DFT results

DFT-PBEsol predicts that a dilute Cr solute in Nb18CrGa11 [C2, #5] (remark: with the Cr on Nb) has a solution energy E_sol of the solute of 0.98 eV, an enthalpy of solution of the dopant at saturation of 0.98 eV, a volume change per dopant atom of -5.5 Å3 and a binding energy E_bind between a dopant atom and a vacancy of 0.30 eV.
DFT (r2SCAN) gives a dilute Sc solute in ScHf15N8 [Imm2, #44] a solution energy E_sol of the solute of -0.12 eV, an enthalpy of solution of the dopant at saturation of 0.56 eV, a volume change per dopant atom of 0.1 Å3 and a binding energy E_bind between a dopant atom and a vacancy of -0.16 eV.
DFT-PBEsol predicts that a dilute Al solute in Ag40Au15Al [P1] (remark: with the Al on Ag) has a solution energy E_sol of the solute of -0.75 eV, an enthalpy of solution of the dopant at saturation of 0.15 eV, a volume change per dopant atom of -2.3 Å3 and a binding energy E_bind between a dopant atom and a vacancy of 0.07 eV.
DFT (r2SCAN) predicts that a dilute Na solute in NaNb15N16 [Fmm2] has a solution energy E_sol of the solute of 0.33 eV, an enthalpy of solution of the dopant at saturation of 0.67 eV, a volume change per dopant atom of 0.1 Å3 and a binding energy E_bind between a dopant atom and a vacancy of 0.20 eV.
DFT (r2SCAN) predicts that a dilute Ir solute in Ti11IrB24 [R-3m, #166] has a solution energy E_sol of the solute of 1.87 eV, an enthalpy of solution of the dopant at saturation of 2.41 eV, a volume change per dopant atom of 1.0 Å3 and a binding energy E_bind between a dopant atom and a vacancy of 1.08 eV.
DFT (r2SCAN) predicts that a dilute Fe solute in FeAg24Sn7 [Imm2, #44] (remark: with the Fe on Ag) has a solution energy E_sol of the solute of 0.99 eV, an enthalpy of solution of the dopant at saturation of 0.99 eV, a volume change per dopant atom of -4.3 Å3 and a binding energy E_bind between a dopant atom and a vacancy of 0.02 eV.
DFT (r2SCAN) predicts that a dilute Rh solute in Co11RhGa24 [I4/mmm] has a solution energy E_sol of the solute of -1.06 eV, an enthalpy of solution of the dopant at saturation of 0.40 eV, a volume change per dopant atom of 7.6 Å3 and a binding energy E_bind between a dopant atom and a vacancy of 0.05 eV.
DFT (r2SCAN) gives a dilute Sb solute in Ti7Al24Sb [P4/mmm] a solution energy E_sol of the solute of 0.03 eV, an enthalpy of solution of the dopant at saturation of 0.32 eV and a volume change per dopant atom of 6.3 Å3.
DFT (r2SCAN) gives a dilute Ag solute in V15AgC8 [Cm, #8] a solution energy E_sol of the solute of 3.53 eV, an enthalpy of solution of the dopant at saturation of 3.53 eV, a volume change per dopant atom of 4.5 Å3 and a binding energy E_bind between a dopant atom and a vacancy of 1.67 eV.
DFT (r2SCAN) predicts that a dilute Cd solute in CdNb15N16 [Fmm2, #42] has a solution energy E_sol of the solute of 3.11 eV, an enthalpy of solution of the dopant at saturation of 3.11 eV, a volume change per dopant atom of 3.9 Å3 and a binding energy E_bind between a dopant atom and a vacancy of 0.47 eV.
DFT (r2SCAN) predicts that a dilute Rh solute in Nb7RhGa24 [P4/mmm, #123] (remark: with the Rh on Ga) has a solution energy E_sol of the solute of -0.95 eV, an enthalpy of solution of the dopant at saturation of 0.38 eV and a volume change per dopant atom of 0.4 Å3.
DFT (r2SCAN) predicts that a dilute Ir solute in IrCu47Sn16 [Cm, #8] has a solution energy E_sol of the solute of -0.09 eV, an enthalpy of solution of the dopant at saturation of 0.81 eV, a volume change per dopant atom of 2.6 Å3 and a binding energy E_bind between a dopant atom and a vacancy of -0.01 eV.
DFT (r2SCAN) gives a dilute Si solute in Pt15SiB16 [Cm] (remark: with the Si on B) a solution energy E_sol of the solute of -0.19 eV, an enthalpy of solution of the dopant at saturation of 1.26 eV, a volume change per dopant atom of 7.1 Å3 and a binding energy E_bind between a dopant atom and a vacancy of 0.36 eV.
DFT (r2SCAN) gives a dilute P solute in Co11Ga24P [I4/mmm] (remark: with the P on Ga) a solution energy E_sol of the solute of 0.24 eV, an enthalpy of solution of the dopant at saturation of 1.16 eV and a volume change per dopant atom of -3.1 Å3.
DFT (r2SCAN) predicts that a dilute Cu solute in CuAg24Sn7 [Imm2, #44] (remark: with the Cu on Ag) has a solution energy E_sol of the solute of 0.34 eV, an enthalpy of solution of the dopant at saturation of 0.34 eV, a volume change per dopant atom of -5.8 Å3 and a binding energy E_bind between a dopant atom and a vacancy of 0.03 eV.
DFT (r2SCAN) gives a dilute Ta solute in TaNb15B16 [Cmm2] a solution energy E_sol of the solute of -1.02 eV, an enthalpy of solution of the dopant at saturation of 0.00 eV, a volume change per dopant atom of -0.4 Å3 and a binding energy E_bind between a dopant atom and a vacancy of 0.05 eV.